{"formula": "Ag2CdSiSe2S2", "sg": "C2", "case": "P on S's site", "xc": "r2SCAN, against HSE06's band edges", "donor depth below Ec [eV]": 1.53, "min(ET − EV, EC − ET) for the deepest defect level [eV]": 0.68, "dopant acceptor ionisation energy from the valence-band edge [eV]": 1.04}
{"formula": "Al₂Ge₂O₇", "sg": "C2/c, No. 15", "case": "Auᵢ center", "xc": "r2SCAN, against HSE06's band edges", "donor depth below Ec [eV]": 1.44, "min(ET − EV, EC − ET) for the deepest defect level [eV]": 1.44}
{"formula": "barium metasilicate (BaSiO₃)", "sg": "R3̄m, No. 166", "case": "Gaᵢ center", "xc": "r2SCAN, against HSE06's band edges", "donor depth below Ec [eV]": 1.38, "acceptor charge transition level referenced to the VBM [eV]": 4.10, "min(ET − EV, EC − ET) for the deepest defect level [eV]": 1.98}
{"formula": "Cu2HgSiTe3S", "sg": "Cm", "case": "interstitial Cl", "xc": "r2SCAN+rVV10, against HSE06's band edges", "donor depth below Ec [eV]": 0.27, "acceptor charge transition level referenced to the VBM [eV]": 0.52, "min(ET − EV, EC − ET) for the deepest defect level [eV]": 0.27}